| formula | system | theory | remark | result |
|---|---|---|---|---|
| bare TiN(100) | inhibitor layer of octylphosphonic acid (bound by OctPO3H2 → PC8H18O3* + ½ H2), 1.78 nm² cell, 0.6 molecules per nm² | r2SCAN+rVV10 | its electronic state is in doubt | fraction of the surface shadowed by the molecules' van der Waals spheres 0.34; D_max of the openings in the layer 8.6 Å; average height of each molecule's highest atom above the surface 4.4 Å |
| amorphous HfO2 with 6.7 OH per nm² | reaction Hf(NMe2)4 → HfC8H24N4(H)* (in which the surface's O-H bond parts, with what it took from the surface in brackets; Hf(NMe2)4 = tetrakis(dimethylamido)hafnium) at a full inhibitor layer of dichlorodimethylsilane (bound by SiMe2Cl2 + H* → SiC2H6Cl* + HCl; 3.3 per nm²), less one molecule per cell,, 1.19 nm² cell, gas at 10 Pa | transition-state theory on ωB97M-V//r2SCAN+rVV10 | not checked against measurements; one patch of a glass that a learned potential made; with estimated vibrations | log10 of the rate constant from the adsorbed state in s⁻¹ at 250 °C 1.4 |